Task: estimate the DFT-PBEsol result for a (111) slab of L12 PtAu3 (film thickness 9.3 Å).
Answer: surface formation energy 1.20 J/m2

As measured, undoped MgSe (zinc blende, F-43m) has a band gap of 4.05 eV (300 K).
Task: estimate the r2SCANh result for In substituting for Mg in zinc-blende MgSe (F-43m) (1 in 27).
Answer: theoretical widest DOS gap near the Fermi level EF 2.557 eV, theoretical occupied-unoccupied gap 0.183 eV, net magnetic moment of the simulation cell (spin only) 1 Bohr magnetons and largest atomic spin magnetic moment 0.242 Bohr magnetons